Calculated properties

Compound; Functional; Remark; Unrelaxed work of separation [J/m²]
amorphous SiO₂ with an AuLu overlayer; r2SCAN; a learned potential made the glass; 1.828
Zr3Ta on amorphous SiO2; r2SCAN; "a learned potential made the glass; the effective work function missed its lab check"; 2.461
amorphous SiO₂ with a Nb overlayer; r2SCAN; "a learned potential made the glass; the effective work function missed its lab check"; 2.237
amorphous SiO₂ with a Hf₃Ta overlayer; r2SCAN; "a learned potential made the glass; the effective work function missed its lab check"; 3.223